DFT (PBEsol) run on ReSSe, sheet finished: work function = 4.27 eV
DFT (r2SCAN) run on monoclinic Pt1 Se8 Sn2 Ti1 in C2/m, no. 12, in the ZrSn2PtSe8 lattice finished: theoretical smallest direct gap = 0.392 eV
PBE+U run on cubic Ni1 O6 Sr2 Ta1 in Fm-3m, no. 225 finished: volume = 12.7 Å³ per atom
PET-OMat-S (machine-learned potential) run on trigonal Ga1 Ge2 V1 in P3m1, no. 156 finished: formation energy = 0.26 eV per atom